DFT results

We ran LAK on r²SCAN geometries on an O atom (bonded to 1 In, 1 Ga and 1 Zn; 3.37 Å from the defect) at an O vacancy (charge 0; the missing O was bonded to 1 In and 3 Zn; nearest metals Zn at 1.8 Å, In at 1.9 Å, Zn at 2.3 Å and Zn at 2.7 Å) in low-density a-InGaZnO4 model with ρ = 5.24 g·cm⁻³ (remark: such values missed their lab check; a learned potential made the glass) and found that its quadrupole coupling C_Q of ¹⁷O is 4.95 MHz. When an O atom (bonded to 1 In, 1 Ga and 1 Zn; 3.42 Å from the defect) at an O vacancy holding two H (charge +2; as one H on metal and a hydroxyl; the missing O was bonded to 2 In and 1 Ga; nearest metals In at 2.1 Å, In at 2.4 Å, Ga at 2.4 Å, Ga at 3.2 Å and Zn at 3.5 Å) in a-In–Ga–Zn–O with cation ratio In:Ga:Zn = 3:1:2 is calculated with HSE06 on r²SCAN geometries (remark: such values missed their lab check; a learned potential made the glass; the sign means little, as η is near 1), the quadrupole coupling C_Q of ¹⁷O is 3.64 MHz. When an O atom (neighbours In at 2.09 Å (which has 5 O), In at 2.10 Å (6 O), In at 2.10 Å (3 O); 3.03 Å from the defect) at interstitial H (charge -1; as H on metal; nearest metals In at 1.7 Å, In at 3.1 Å, In at 3.2 Å, Ga at 3.4 Å and Ga at 3.5 Å) in a-In–Ga–Zn–O with cation ratio In:Ga:Zn = 2:2:1 is calculated with DFT-r2SCAN (remark: such values missed their lab check; a learned potential made the glass; usually not the lowest form at this charge; includes a lasting rearrangement of the glass), the quadrupole coupling C_Q of ¹⁷O is 4.34 MHz and the field-gradient asymmetry η is 0.68. We ran LAK on r²SCAN geometries on an O atom (bonded to 1 In and 2 Ga at 1.84 to 2.17 Å) in amorphous In-Ga oxide (In:Ga = 1:5) (defect-free, quenched sample 1) (remark: such values missed their lab check; a learned potential made the glass) and found that its quadrupole coupling C_Q of ¹⁷O is 5.21 MHz. We ran LAK on r²SCAN geometries on an O atom (bonded to 1 In and 2 Ga; 3.50 Å from the defect) at interstitial H (charge -1; as a hydroxyl; nearest metals Ga at 2.3 Å, Ga at 2.4 Å, Ga at 2.5 Å, In at 2.5 Å and In at 2.8 Å) in a-In–Ga–Zn–O with cation ratio In:Ga:Zn = 2:3:1 (remark: such values missed their lab check; a learned potential made the glass; it may ionize in a larger cell; metals trap two of the electrons, and in HSE06 such forms are almost never as stable as charge +1; the sign means little, as η is near 1) and found that its quadrupole coupling C_Q of ¹⁷O is 4.76 MHz. When an O atom (bonded to 1 In and 3 Zn; 2.90 Å from the defect) at an O vacancy (charge +2; the missing O was bonded to 2 In and 2 Zn; nearest metals Zn at 2.3 Å, In at 2.4 Å, Zn at 2.5 Å, In at 2.6 Å and Zn at 3.0 Å) in amorphous In-Ga-Zn oxide (In:Ga:Zn = 5:1:6) is calculated with DFT-r2SCAN (remark: such values missed their lab check; a learned potential made the glass), the quadrupole coupling C_Q of ¹⁷O is 1.73 MHz and the field-gradient asymmetry η is 0.57. We ran DFT-r2SCAN on an O atom (bonded to 4 Zn at 1.98 to 2.10 Å) in amorphous In-Zn-O with In:Zn = 1:3 (quenched, defect-free, sample ID 2) (remark: such values missed their lab check; a learned potential made the glass) and found that its quadrupole coupling C_Q of ¹⁷O is 5.19 MHz and its field-gradient asymmetry η is 0.07. When an O atom (bonded to 1 In, 1 Ga and 1 Zn; 3.62 Å from the defect) at interstitial H (charge -1; as a hydroxyl; nearest metals Ga at 2.4 Å, Zn at 2.6 Å, In at 2.7 Å, In at 2.7 Å and Zn at 3.0 Å) in a-In–Ga–Zn–O with cation ratio In:Ga:Zn = 1:3:6 is calculated with DFT-r2SCAN (remark: such values missed their lab check; a learned potential made the glass; metals trap two of the electrons, and in HSE06 such forms are almost never as stable as charge +1), the quadrupole coupling C_Q of ¹⁷O is 3.61 MHz and the field-gradient asymmetry η is 0.83. We ran DFT-r2SCAN on an O atom (bonded to 3 Ga; 3.34 Å from the defect) at an O vacancy (charge 0; the missing O was bonded to 1 In, 2 Ga and 1 Zn; nearest metals Ga at 1.6 Å, In at 1.7 Å, Ga at 2.5 Å, Zn at 2.6 Å and In at 3.8 Å) in amorphous In-Ga-Zn oxide (In:Ga:Zn = 1:2:1) (remark: such values missed their lab check; a learned potential made the glass) and found that its quadrupole coupling C_Q of ¹⁷O is 5.37 MHz and its field-gradient asymmetry η is 0.82. We ran LAK on r²SCAN geometries on an O atom (bonded to 1 In, 2 Ga and 1 Zn; to 1 In and 2 Ga without the defect; 2.98 Å from the defect) at an O vacancy holding one H (charge +1; as H on metal; the missing O was bonded to 2 In and 1 Zn; nearest metals In at 1.9 Å, Zn at 2.3 Å, In at 2.6 Å, Ga at 2.9 Å and Ga at 3.3 Å) in amorphous In-Ga-Zn oxide (In:Ga:Zn = 3:2:1) (remark: such values missed their lab check; a learned potential made the glass; includes a lasting rearrangement of the glass) and found that its quadrupole coupling C_Q of ¹⁷O is 2.14 MHz. We ran HSE06 on r²SCAN geometries on an O atom (bonded to 1 In and 2 Ga; 2.77 Å from the defect) at an O vacancy holding two H (charge 0; as two H on metals; the missing O was bonded to 2 In and 2 Ga; nearest metals Ga at 2.1 Å, In at 2.1 Å, Ga at 2.2 Å, In at 2.5 Å and Ga at 3.3 Å) in amorphous In-Ga-O with In:Ga = 3:1 (remark: such values missed their lab check; a learned potential made the glass) and found that its quadrupole coupling C_Q of ¹⁷O is 5.41 MHz. We ran HSE06 on r²SCAN geometries on an O atom (bonded to 2 In and 2 Zn; 3.04 Å from the defect) at an O vacancy (charge +2; the missing O was bonded to 3 In; nearest metals In at 2.3 Å, In at 2.6 Å, In at 2.6 Å, Zn at 2.9 Å and In at 2.9 Å) in amorphous In-Ga-Zn oxide (In:Ga:Zn = 5:1:3) (remark: such values missed their lab check; a learned potential made the glass) and found that its quadrupole coupling C_Q of ¹⁷O is 3.53 MHz. When an O atom (bonded to 1 In, 1 Ga and 1 Zn; 2.84 Å from the defect) at interstitial H (charge -1; as H on metal; nearest metals Zn at 1.7 Å, Zn at 1.7 Å, In at 2.7 Å, In at 3.2 Å and Zn at 3.4 Å) in amorphous In-Ga-Zn oxide (In:Ga:Zn = 2:1:2) is calculated with DFT-r2SCAN (remark: such values missed their lab check; a learned potential made the glass; usually not the lowest form at this charge), the quadrupole coupling C_Q of ¹⁷O is 5.45 MHz and the field-gradient asymmetry η is 0.82. We ran LAK on r²SCAN geometries on an O atom (bonded to 3 Ga; 2.58 Å from the defect) at interstitial H (charge -1; as H on metal; nearest metals Zn at 1.6 Å, Ga at 1.8 Å, Zn at 2.8 Å, Zn at 2.9 Å and Ga at 2.9 Å) in a-In–Ga–Zn–O with cation ratio In:Ga:Zn = 1:3:2 (remark: such values missed their lab check; a learned potential made the glass; usually not the lowest form at this charge) and found that its quadrupole coupling C_Q of ¹⁷O is 5.76 MHz. We ran HSE06 on r²SCAN geometries on an O atom (bonded to 2 In and 2 Zn; 3.54 Å from the defect) at an O vacancy (charge +2; the missing O was bonded to 3 In and 2 Zn; nearest metals In at 2.0 Å, In at 2.4 Å, Zn at 2.5 Å, Zn at 2.7 Å and In at 2.7 Å) in amorphous In-Zn oxide (In:Zn = 1:1) (remark: such values missed their lab check; a learned potential made the glass) and found that its quadrupole coupling C_Q of ¹⁷O is -2.22 MHz. When an O atom (bonded to 2 In and 1 Zn at 1.90 to 2.05 Å) in a-In–Ga–Zn–O with cation ratio In:Ga:Zn = 2:1:1 (quenched, defect-free, sample ID 2) is calculated with r²SCAN with semicore states (remark: such values missed their lab check; a learned potential made the glass), the quadrupole coupling C_Q of ¹⁷O is 4.19 MHz. We ran HSE06 on r²SCAN geometries on an O atom (bonded to 1 In, 1 Ga and 2 Zn at 1.82 to 2.27 Å) in a-In–Ga–Zn–O with cation ratio In:Ga:Zn = 1:1:2 (quenched, defect-free, sample ID 4) (remark: such values missed their lab check; a learned potential made the glass) and found that its quadrupole coupling C_Q of ¹⁷O is 3.29 MHz. We ran LAK on r²SCAN geometries on an O atom (bonded to 2 In and 2 Zn; 3.61 Å from the defect) at an O vacancy holding two H (charge +2; as one H on metal and a hydroxyl; the missing O was bonded to 1 In and 3 Zn; nearest metals In at 2.0 Å, Zn at 2.1 Å, Zn at 2.3 Å, Zn at 2.8 Å and Zn at 3.1 Å) in amorphous In-Ga-Zn oxide (In:Ga:Zn = 3:1:1) (remark: such values missed their lab check; a learned potential made the glass) and found that its quadrupole coupling C_Q of ¹⁷O is -1.39 MHz. We ran LAK on r²SCAN geometries on an O atom (bonded to 4 Zn at 1.91 to 2.00 Å) in amorphous Ga-Zn-O with Ga:Zn = 1:5 (quenched, defect-free, sample ID 1) (remark: such values missed their lab check; a learned potential made the glass) and found that its quadrupole coupling C_Q of ¹⁷O is 1.38 MHz. We ran DFT-r2SCAN on an O atom (bonded to 3 In and 1 Ga; to 2 In and 1 Ga without the defect; 2.83 Å from the defect) at an O vacancy holding one H (charge +1; as H on metal; the missing O was bonded to 3 In and 1 Ga; nearest metals In at 2.1 Å, Ga at 2.1 Å, In at 2.4 Å, In at 2.6 Å and In at 3.3 Å) in amorphous In-Ga-O with In:Ga = 2:1 (remark: such values missed their lab check; a learned potential made the glass) and found that its quadrupole coupling C_Q of ¹⁷O is 4.46 MHz and its field-gradient asymmetry η is 0.26. We ran HSE06 on r²SCAN geometries on an O atom (bonded to 3 Ga; to 3 Ga and 1 Zn without the defect; 2.99 Å from the defect) at interstitial H (charge -1; as a hydroxyl; nearest metals Zn at 2.4 Å, Zn at 2.5 Å, Zn at 2.6 Å, Zn at 2.8 Å and Ga at 2.8 Å) in amorphous Ga-Zn-O with Ga:Zn = 2:1 (remark: such values missed their lab check; a learned potential made the glass; metals trap two of the electrons, and in HSE06 such forms are almost never as stable as charge +1; includes a lasting rearrangement of the glass) and found that its quadrupole coupling C_Q of ¹⁷O is 4.07 MHz. When an O atom (bonded to 1 In and 3 Zn; 2.54 Å from the defect) at an O vacancy (charge +2; the missing O was bonded to 1 In and 3 Zn; nearest metals Zn at 2.0 Å, Zn at 2.3 Å, In at 2.4 Å, Zn at 2.6 Å and Zn at 3.3 Å) in amorphous In-Ga-Zn oxide (In:Ga:Zn = 1:1:4) is calculated with HSE06 on r²SCAN geometries (remark: such values missed their lab check; a learned potential made the glass), the quadrupole coupling C_Q of ¹⁷O is 2.51 MHz. When an O atom (bonded to 2 In and 2 Ga; 2.89 Å from the defect) at an O vacancy holding two H (charge +2; as one H on metal and a hydroxyl; the missing O was bonded to 3 In and 1 Zn; nearest metals In at 2.0 Å, Zn at 2.1 Å, In at 2.3 Å, In at 2.7 Å and Ga at 3.1 Å) in amorphous In-Ga-Zn oxide (In:Ga:Zn = 4:2:3) is calculated with DFT-r2SCAN (remark: such values missed their lab check; a learned potential made the glass), the quadrupole coupling C_Q of ¹⁷O is 1.47 MHz and the field-gradient asymmetry η is 0.53. We ran HSE06 on r²SCAN geometries on an O atom (bonded to 3 In and 1 Zn; 3.44 Å from the defect) at interstitial H (charge -1; as a hydroxyl; nearest metals In at 2.5 Å, In at 2.6 Å, In at 2.8 Å, In at 2.8 Å and Zn at 3.4 Å) in a-In–Ga–Zn–O with cation ratio In:Ga:Zn = 10:1:1 (remark: such values missed their lab check; a learned potential made the glass; it may ionize in a larger cell; metals trap two of the electrons, and in HSE06 such forms are almost never as stable as charge +1) and found that its quadrupole coupling C_Q of ¹⁷O is -3.04 MHz. When an O atom (bonded to 3 In at 2.12 to 2.13 Å) in non-crystalline In2O3 (quenched, defect-free, sample ID 4) is calculated with DFT-r2SCAN (remark: such values missed their lab check; a learned potential made the glass), the quadrupole coupling C_Q of ¹⁷O is 2.62 MHz and the field-gradient asymmetry η is 0.44. When an O atom (bonded to 4 In; 3.97 Å from the defect) at interstitial H (charge -1; as H on metal; nearest metals In at 1.9 Å, In at 2.0 Å, Ga at 2.8 Å, In at 3.0 Å and In at 3.1 Å) in a-In–Ga–Zn–O with cation ratio In:Ga:Zn = 4:1:1 is calculated with LAK on r²SCAN geometries (remark: such values missed their lab check; a learned potential made the glass; usually not the lowest form at this charge), the quadrupole coupling C_Q of ¹⁷O is -1.57 MHz. We ran HSE06 on r²SCAN geometries on an O atom (bonded to 2 In and 1 Ga at 1.81 to 2.13 Å) in amorphous In-Ga-O with In:Ga = 1:1 (quenched, defect-free, sample ID 2) (remark: such values missed their lab check; a learned potential made the glass) and found that its quadrupole coupling C_Q of ¹⁷O is 5.45 MHz. We ran DFT-r2SCAN on an O atom (bonded to 1 In, 1 Ga and 2 Zn; to 2 In and 2 Zn without the defect; 2.94 Å from the defect) at interstitial H (charge +1; as a hydroxyl; nearest metals Zn at 2.3 Å, Zn at 2.3 Å, Zn at 2.7 Å, Zn at 2.7 Å and Ga at 2.8 Å) in a-In–Ga–Zn–O with cation ratio In:Ga:Zn = 2:1:3 (remark: such values missed their lab check; a learned potential made the glass; the sign means little, as η is near 1) and found that its quadrupole coupling C_Q of ¹⁷O is -1.97 MHz and its field-gradient asymmetry η is 0.97.